1. surface step CH₃I(ads) → CH₃(ads) + I(ads) on CsCl-structured RuSi(110) with mixed Ru/Si termination: rev-vdW-DF2 (remark: this method missed its lab check) Ea from the adsorbed reactant 0.87 eV, transition-state level on the energy profile, with the gas-phase reactant as zero 0.03 eV
2. amorphous In-Ga-Zn-O (In:Ga:Zn = 1:3:6), O atom (bonded to 4 Zn at 1.91 to 2.08 Å), pristine structure from quench run 1: LAK on r2SCAN geometries (remark: such values missed their lab check; a learned potential made the glass) electric quadrupole coupling constant C_Q of the O-17 nucleus 3.00 MHz